Calculated properties

Within WC, Pd12InSn2 [I4/m] (on the lattice of Ag12InSn2) is found to have a density of states within about 0.4 eV of the Fermi energy of 0.765 states/eV per atom. Ta4RuCo7 [P2/m] (+1.2% biaxial strain in the (001) plane) was studied in GAM, where its density of states within about 0.4 eV of the Fermi energy equals 1.399 states/eV per atom, its spin polarization P close to the Fermi level equals -22.91 % and its largest single-site spin moment (m_max) equals 1.353 Bohr magnetons. Zr₃RuSi₃ [#12] was studied in DFT (r2SCAN), where its density of states within about 0.4 eV of the Fermi energy equals 0.456 states/eV per atom. Mo4CoNi3Si4 [Pm] was studied in DFT-PBEsol, where its density of states within about 0.4 eV of the Fermi energy equals 0.766 states/eV per atom. Within hybrid DFT (HSE06), Zn2SnPbAs2Sb2 [Fmm2] is found to have a density of states within about 0.4 eV of the Fermi energy of 0.089 states/eV per atom. Ir₂NiCuAl₂ [#99] (-2.4% uniaxial strain along [110]) was studied in DFT (r2SCAN), where its density of states within about 0.4 eV of the Fermi energy equals 0.500 states/eV per atom, its energy relative to the unstrained structure equals 7.237 meV atom⁻¹ and its σ (uniaxial, tension positive) equals -7.362 GPa. Within revTPSS, Hf₃PtS₄Te₄ [#10] is found to have a density of states within about 0.4 eV of the Fermi energy of 0.284 states/eV per atom. Within OFR2, UMn₂ [#63] is found to have a density of states within about 0.4 eV of the Fermi energy of 1.577 states/eV per atom. MnPdSb₄ [#10] (spins up-up-down-down) was studied in WC, where its density of states within about 0.4 eV of the Fermi energy equals 0.481 states/eV per atom and its largest single-site spin moment (m_max) equals 1.571 Bohr magnetons. Within HSEsol, Zr₂CrMnCo₂ [#63] (+3% biaxial strain in the (100) plane, other dimensions held) is found to have a density of states within about 0.4 eV of the Fermi energy of 0.378 states/eV per atom, a spin polarization P close to the Fermi level of 13.04 % and a largest single-site spin moment (m_max) of 3.453 Bohr magnetons. Within DFT-PBEsol, HfFe2Pd9 [P4/mmm] is found to have a density of states within about 0.4 eV of the Fermi energy of 0.844 states/eV per atom, a spin polarization P close to the Fermi level of -35.47 %, a VRH shear modulus G of 80.96 GPa, a modulus of elasticity (Hill average) of 213.9 GPa, an elastic stiffness coefficient c11 of 266.6 GPa and an elastic stiffness coefficient c12 of 167.4 GPa. Ta₁₆AlGa [#12] (at 5 GPa) was studied in DFT (r2SCAN), where its density of states within about 0.4 eV of the Fermi energy equals 0.896 states/eV per atom. Within rVV10, TiV3Te8 [R-3m] (spins up-up-down) is found to have a density of states within about 0.4 eV of the Fermi energy of 0.769 states/eV per atom, a spin polarization P close to the Fermi level of 14.78 %, a largest single-site spin moment (m_max) of 1.296 Bohr magnetons and a ΔE vs. the state converged from a ferromagnetic initial guess of 18.44 meV per V atom. Within DFT (LDA), Fe₂Ni₉Ge [#123] is found to have a density of states within about 0.4 eV of the Fermi energy of 0.887 states/eV per atom, a spin polarization P close to the Fermi level of -40.32 % and a largest single-site spin moment (m_max) of 2.867 Bohr magnetons. Within SCAN+rVV10, Nb₃Co₈Zn [#156] is found to have a density of states within about 0.4 eV of the Fermi energy of 1.096 states/eV per atom, a spin polarization P close to the Fermi level of -20.76 % and a largest single-site spin moment (m_max) of 1.460 Bohr magnetons. Within DFT (r2SCAN), WTaRe2Te8 [Imm2] (remark: doubtful: the average over energy may be far from the value at the Fermi level itself, and can even change the other way) is found to have a density of states within about 0.4 eV of the Fermi energy of 0.534 states/eV per atom. TaNi₂Mo₈ [#12] was studied in DFT-PBEsol, where its density of states within about 0.4 eV of the Fermi energy equals 0.977 states/eV per atom, its VRH shear modulus G equals 81.07 GPa, its modulus of elasticity (Hill average) equals 219.9 GPa, its Hill-averaged Poisson ratio equals 0.356, its polycrystalline longitudinal elastic wave velocity vl equals 5.761 km/s and its transverse sound velocity vt of the polycrystalline aggregate equals 2.722 km/s. VAg₄ [#12] was studied in DFT (r2SCAN), where its density of states within about 0.4 eV of the Fermi energy equals 0.466 states/eV per atom, its largest normal-mode wavenumber at the simulation cell's Brillouin-zone center equals 194.4 cm⁻¹ and its largest single-site spin moment (m_max) equals 2.735 Bohr magnetons. Co5Mo3 [P4/mmm] was studied in DFT (r2SCAN), where its density of states within about 0.4 eV of the Fermi energy equals 0.730 states/eV per atom, its spin polarization P close to the Fermi level equals -22.20 % and its largest single-site spin moment (m_max) equals 1.897 Bohr magnetons. Nb₂SSeTe₂ [#156] (P3m1 order with 4% unlike pairs) was studied in r²SCAN+D3(BJ), where its density of states within about 0.4 eV of the Fermi energy equals 0.764 states/eV per atom and its E_rel (reference: P3m1 ordering, 8% unlike pairs) equals 13.89 meV atom⁻¹. Fe₂Al₃Si [#227] was studied in DFT (LDA), where its density of states within about 0.4 eV of the Fermi energy equals 0.590 states/eV per atom. YZr₄O₁₀ [#87] (+1.5% shear strain between [110] and [001]) was studied in DFT (r2SCAN), where its density of states within about 0.4 eV of the Fermi energy equals 0.515 states/eV per atom, its energy relative to the unstrained structure equals 0.542 meV atom⁻¹ and its shear stress component equals 1.005 GPa. Within DFT (r2SCAN), Y₄Co₂Sn₅ [#12] (+0.5% biaxial strain in the (010) plane) is found to have a density of states within about 0.4 eV of the Fermi energy of 0.607 states/eV per atom, an energy relative to the unstrained structure of 0.540 meV atom⁻¹ and a half-trace of the in-plane stress tensor (compression negative) of 0.721 GPa. Sr₆TaS₈ [#225] was studied in DFT (r2SCAN), where its density of states within about 0.4 eV of the Fermi energy equals 0.447 states/eV per atom.